DFT results

Compound & Space group & Case & measured & Method & Remark & Result \\
\hline
MgCdTe$_2$ & P$\bar{4}$m2 & +2.4% biaxial strain in the (001) plane, other dimensions held & - & DFT (PBEsol) & - & strain-induced change in total energy 9.442 meV per atom; mean biaxial stress (tension positive) 1.812 GPa \\
Cs$_2$AuI & Cmcm & - & - & HSE06 hybrid DFT & doubtful: it relaxed to a cell whose proportions differ from the given one's by over 8% & cell volume per atom 52.6 Å³/atom \\
Cu2InScSe3S & P1 & - & - & HSE06 hybrid DFT & - & calculated band-gap energy 2.03 eV \\
vanadium(II) sulfide & P$\bar{6}$m2 & - & - & r2SCAN meta-GGA & - & room-temperature resistivity 16.2 μΩ cm \\
ilmenite-type magnesium metastannate & R$\bar{3}$ & - & MgSnO3 (phase not stated): optical gap = 3.38 eV (film, direct allowed, spray-deposited from 1:1 Mg:Sn solution, annealed at 500 C, Tauc plot) & HSE06 hybrid DFT & - & calculated band-gap energy 4.52 eV \\
K$_3$HCl$_2$ & P$\bar{3}$m1 & -1.5% uniaxial strain along [11-20] & - & r2SCAN meta-GGA & - & static k value 5.6 \\
YLi$_5$F$_8$ & I$\bar{4}$m2 & - & - & DFT (PBEsol) & - & ΔH$_f$ -3.25 eV atom⁻¹ \\
Sc$_3$CoIrSn & I4/mmm & - & - & DFT-LDA & - & electronic density of states near the Fermi level (within about 0.4 eV) 0.600 states/eV per atom; largest on-site spin moment 0.023 Bohr magnetons; DOS spin polarization near E$_F$ 2.89 % \\
BeZnCd4S6 & Cm & - & - & r2SCAN meta-GGA & - & static k value 8.9 \\
Si$_2$Ge$_3$ & Imma & - & Si0.4Ge0.6 (alloy, amorphous): optical gap = 1.41 eV (film, hydrogenated alloy) & DFT-LDA & - & calculated band-gap energy 0.40 eV \\
sodium nickel dioxide & P2$_1$/c & - & - & DFT (PBEsol) & - & net magnetic moment μ 0.25 μB per atom \\
SnZnS$_2$ & P$\bar{3}$m1 & - & - & r2SCAN meta-GGA & without LO-TO splitting & top zone-centre optical mode 256 cm⁻¹ \\
NbMoSSe$_3$ & P3m1 & - & - & r2SCAN meta-GGA & doubtful: it includes the strain energy of another functional's geometry & ΔH$_f$ -0.87 eV atom⁻¹ \\
Ba$_4$BiCl$_5$ & Immm & - & - & MACE-MPA-0 (machine-learned potential) & - & softest optical mode frequency at q = 0 (negative if unstable) 38.03 cm⁻¹ \\
Ba$_2$ScBiO$_6$ & Fm$\bar{3}$m & - & - & rMS-RPBEl & - & ΔH$_f$ -2.29 eV atom⁻¹ \\
In$_2$SeS & P2/m & - & - & SevenNet-0+D3(BJ) (machine-learned potential) & - & ΔH$_f$ -0.55 eV atom⁻¹ \\
GaInBi2 & R3m & - & - & r2SCAN meta-GGA & without LO-TO splitting & top zone-centre optical mode 177 cm⁻¹ \\
FePt2Ni & P4/mmm & - & - & LAK & - & net magnetic moment μ 1.32 μB per atom \\
SnSiO$_4$ & Cmmm & -1.5% biaxial strain in the (001) plane & - & DFT (PBEsol) & - & strain-induced change in total energy 6.281 meV per atom; mean biaxial stress (tension positive) -6.670 GPa \\
MoB & I41/amd & - & - & HSE06 hybrid DFT & - & electronic density of states near the Fermi level (within about 0.2 eV) 0.260 states/eV per atom \\
NaSrScF$_6$ & P312 & - & - & r2SCAN meta-GGA & - & softest optical mode frequency at q = 0 (negative if unstable) 68.15 cm⁻¹ \\
Pb$_4$SnS$_4$Se & R$\bar{3}$m & -2% biaxial strain in the (0001) plane & - & r2SCAN meta-GGA & - & strain-induced change in total energy 5.637 meV per atom; mean biaxial stress (tension positive) -1.711 GPa \\
Zr$_2$SnS$_5$Se & P3m1 & - & - & HLE16 & - & calculated minimum direct energy gap 1.176 eV \\
NiV & Pm$\bar{3}$m & - & - & HSE06 hybrid DFT & - & ΔH$_f$ -0.21 eV atom⁻¹ \\
ScInS$_3$ & R3c & - & - & DFT (PBEsol) & - & static k value 22.4 \\
TaMoCo$_2$ & Cmmm & - & - & MACE-MPA-0 (machine-learned potential) & - & ΔH$_f$ -0.03 eV atom⁻¹ \\
CdZn$_3$Se$_3$Te & Cm & -1.5% uniaxial strain along [001] & - & r2SCAN meta-GGA & - & cell volume per atom 25.5 Å³/atom \\
TaWAs$_2$ & Imm2 & - & - & r2SCAN meta-GGA & - & isotropic aggregate V$_S$ 2.924 km/s; elastic-constant Debye temperature T$_D$ 378.6 K \\
V$_3$Zn & Cmmm & - & - & DFT (PBEsol) & - & electronic density of states near the Fermi level (within about 0.2 eV) 1.007 states/eV per atom; avg. Fermi velocity v$_F$ 3.160 10⁵ m/s; Hill-averaged shear modulus G$_H$ 58.77 GPa; E$_{VRH}$ 158.4 GPa; intraband plasma frequency ω$_p$ (isotropic average) 5.350 eV; direction-averaged resistivity scaling figure of merit (ρ$_{0λ}$) 7.622 10⁻¹⁶ Ω m² \\
BaCdIn$_3$ & I$\bar{4}$m2 & -1% uniaxial strain along [100] & - & HISS & - & electronic density of states near the Fermi level (within about 0.2 eV) 0.240 states/eV per atom; strain-induced change in total energy 0.628 meV per atom; uniaxial stress (tension positive) -0.703 GPa \\
Cu$_2$CdSiS$_2$Se$_2$ & Fmm2 & at 1 GPa & - & DFT (PBEsol) & - & cell volume per atom 20.0 Å³/atom \\
Zn$_3$Ge & Pm$\bar{3}$m & - & - & HSE06 hybrid DFT & - & softest optical mode frequency at q = 0 (negative if unstable) 78.98 cm⁻¹ \\